Relaxed structures from a DFT study of a neutral Te atom on Si's site in H-covered Si(111)

They can include metastable forms and reference structures, such as a clean host or a free molecule. Learned potentials proposed many of the starting structures, and made any amorphous part.

A slab (H17Si107Te), relaxed in r2SCAN+rVV10 with the first 27 atoms held:
125
Lattice="11.5311 0 0 -5.7655 9.9862 0 0 0 32.5" pbc="T T F"
H 0 2.219 6
H 3.844 2.219 6
H 7.687 2.219 6
H -1.922 5.548 6
H 1.922 5.548 6
H 5.766 5.548 6
H -3.844 8.877 6
H 0 8.877 6
H 3.844 8.877 6
Si 0 2.219 7.49
Si 3.844 2.219 7.49
Si 7.687 2.219 7.49
Si -1.922 5.548 7.49
Si 1.922 5.548 7.49
Si 5.766 5.548 7.49
Si -3.844 8.877 7.49
Si 0 8.877 7.49
Si 3.844 8.877 7.49
Si 1.922 1.11 8.275
Si 5.766 1.11 8.275
Si 9.609 1.11 8.275
Si 0 4.438 8.275
Si 3.844 4.438 8.275
Si 7.687 4.438 8.275
Si -1.922 7.767 8.275
Si 1.922 7.767 8.275
Si 5.766 7.767 8.275
Si 1.924 1.109 10.624
Si 5.768 1.109 10.624
Si 9.611 1.108 10.624
Si 0.002 4.437 10.624
Si 3.846 4.437 10.624
Si 7.689 4.437 10.624
Si -1.92 7.766 10.624
Si 1.924 7.766 10.624
Si 5.767 7.766 10.624
Si -1.919 3.327 11.409
Si 1.925 3.327 11.409
Si 5.769 3.327 11.409
Si -3.841 6.656 11.409
Si 0.003 6.656 11.41
Si 3.847 6.656 11.409
Si -5.762 9.984 11.408
Si -1.919 9.985 11.408
Si 1.925 9.984 11.409
Si -1.914 3.324 13.762
Si 1.929 3.324 13.763
Si 5.773 3.324 13.763
Si -3.836 6.653 13.762
Si 0.007 6.653 13.763
Si 3.851 6.653 13.763
Si -5.757 9.981 13.762
Si -1.914 9.981 13.762
Si 1.93 9.982 13.763
Si 0.009 2.213 14.545
Si 3.853 2.213 14.545
Si 7.697 2.214 14.546
Si -1.913 5.542 14.544
Si 1.931 5.543 14.545
Si 5.775 5.543 14.545
Si -3.834 8.871 14.544
Si 0.009 8.872 14.544
Si 3.854 8.872 14.544
Si 0.014 2.207 16.898
Si 3.86 2.209 16.898
Si 7.703 2.21 16.899
Si -1.909 5.538 16.897
Si 1.936 5.539 16.899
Si 5.782 5.538 16.898
Si -3.829 8.868 16.898
Si 0.015 8.87 16.897
Si 3.861 8.87 16.897
Si 1.941 1.099 17.676
Si 5.785 1.1 17.679
Si 9.627 1.099 17.679
Si 0.017 4.427 17.67
Si 3.862 4.427 17.672
Si 7.705 4.426 17.679
Si -1.903 7.756 17.675
Si 1.94 7.758 17.67
Si 5.784 7.756 17.676
Si 1.952 1.087 20.03
Si 5.795 1.095 20.031
Si 9.637 1.094 20.032
Si 0.014 4.415 20.021
Si 3.879 4.418 20.023
Si 7.714 4.42 20.031
Si -1.899 7.754 20.029
Si 1.949 7.766 20.021
Si 5.8 7.752 20.03
Si -1.895 3.306 20.814
Si 1.951 3.314 20.772
Si 5.8 3.309 20.814
Si -3.81 6.635 20.809
Si 0.041 6.634 20.771
Si 3.871 6.639 20.772
Si -5.735 9.968 20.809
Si -1.885 9.968 20.809
Si 1.955 9.975 20.814
Si 1.943 3.18 23.107
Si -0.052 6.687 23.108
Si 3.984 6.714 23.107
Si -1.893 3.302 23.164
Si 5.8 3.309 23.166
Si -3.803 6.645 23.158
Si -5.72 9.96 23.156
Si -1.89 9.957 23.158
Si 1.959 9.974 23.164
Si 0.015 2.179 23.937
Si 3.898 2.183 23.936
Si 7.722 2.2 23.94
Si -1.896 5.511 23.938
Si 5.824 5.519 23.936
Si -3.803 8.853 23.937
Si 0.044 8.873 23.937
Si 3.886 8.884 23.938
Te 1.977 5.517 24.249
H 0.074 2.191 25.432
H 3.85 2.2 25.431
H 7.729 2.195 25.437
H -1.844 5.543 25.432
H 5.785 5.553 25.431
H 0.041 8.813 25.432
H 3.905 8.827 25.432
H -3.799 8.851 25.433
